crystal & space group & case & functional & remark & result \\
\hline
hafnium zirconate & #4 & W substituting for Zr, ordered alloy & r²SCAN & the spin is unsure & local magnetic moment on the W atom in charge state +1, within its PAW sphere 0.84 μ_B; local magnetic moment on the W atom in charge state 0, within its PAW sphere 1.66 μ_B; local magnetic moment on the W atom in charge state -2, within its PAW sphere 1.63 μ_B; local magnetic moment on the W atom in charge state -3, within its PAW sphere 0.86 μ_B \\
zinc monoselenide & - & W at an interstitial site & r²SCAN & the spin is unsure; a lower state may be missing & local magnetic moment on the W atom in charge state +1, within its PAW sphere 0.81 μ_B \\